DFT results

| Crystal | Space group | Case | Method | Energy of substitution [eV] |
|---|---|---|---|---|
| Nb3Au2 | I4/mmm | Mn substituting for Au, 1 in 10 | DFT (PBEsol) | 1.12 |